## Zn2PN3 (space group Cmc21)
r2SCAN+D3 results
formation energy from the elements: -0.6 eV atom⁻¹